First-principles data

When the band of the bend of OH bonded to Si (mixed with the rock of CH3 bonded to C; rock of CH2 bonded to C and N; the higher in wavenumber of 2 such; 2 modes per cell) at the reacting site after the step O-H* + SiMe3(NEt2) → O-SiMe2(NEt2)* + CH4 on amorphous SiO2 with 4.1 OH per nm² (1.5 nm² cell) is calculated with r2SCAN+rVV10 (remark: not checked against measurements; one small patch, and a learned potential made the glass; the product may have lower forms), the out-of-plane IR intensity per cell is 41 km/mol.
When the band of the Al-O stretch of OH bonded to two Al (one mode per cell) at the reacting site after the step O-H* + SiMe2(NMe2)2 → O-SiMe2(NMe2)* + HNMe2 on hydroxylated α-Al2O3(0001), with 15.3 bridging OH per nm² (1.4 nm² cell) is calculated with PBEsol (remark: not checked against measurements; the product may have lower forms; less sure, as it couples to atoms that were held), the out-of-plane IR intensity per cell is 29 km/mol.
We ran r2SCAN+rVV10 on the band of the skeletal bend at C bonded to three C and Ru (2 modes per cell) at the reacting site after the step O-H* + Ru(EtCp)(dmpd) → O-Ru(EtCp)* + Hdmpd (dmpd = 2,4-dimethylpentadienyl) on HfO<sub>2</sub>(-111) (monoclinic, hydroxylated, terminal OH 2.3/nm², bridging OH 2.3/nm²) (1.3 nm² surface cell) (remark: not checked against measurements; the product may have lower forms) and found that its out-of-plane IR intensity per cell is 3.6 km/mol.
When the band of the bend of OH bonded to Ga (the lower in wavenumber of 2 such; one mode per cell) at the reacting site before the step O-H* + SiMe3(NMe2) → O-SiMe3* + HNMe2 on a-InGaZnO<sub>4</sub> with 6.9 surface OH sites per nm² (1.2 nm² surface cell) is calculated with PBEsol (remark: not checked against measurements; one small patch, and a learned potential made the glass; rough, from few k-points), the I<sub>IR</sub> per cell (in-plane, x + y) is 74 km/mol.
When the band of the N-H stretch of NH bonded to C and Ru (one mode per cell) at the reacting site after the step aniline → NHPh* + H* (aniline dissociates at a bond to H) on bare Ru(0001) (1.0 nm² cell) is calculated with rev-vdW-DF2 (remark: not checked against measurements; the product may have lower forms), the out-of-plane IR intensity per cell is 0.4 km/mol.
When the band of the rock of GeH2 bonded to two Ge (mixed with the rock of GeH2 bonded to Ge; one mode per cell) at the reacting site after the step Ge2H6(g) → Ge2H5* + H* (at neighbouring atoms of two dimers in one row (bare Si and bare Ge)) on (2×1) reconstruction of clean Si(001) (2.4 nm² surface cell) is calculated with r2SCAN+rVV10 (remark: not checked against measurements; the product may have lower forms; less sure, as it couples to atoms that were held), the out-of-plane IR intensity per cell is 0.1 km/mol.
We ran PBEsol on the band of the scissor of NH2 bonded to Hf and Si (3 modes per cell) at the reacting site before the step N-H* + N-HfCl3* → (N)2HfCl2* + HCl (earlier: HfCl4 binds at N-H and loses Cl as HCl) on β-phase Si<sub>3</sub>N<sub>4</sub> (0001) surface with areal densities of 6.0 NH<sub>2</sub>/nm² and 6.0 NH/nm² (1.5 nm² surface cell) (remark: not checked against measurements) and found that its out-of-plane IR intensity per cell is 27 km/mol.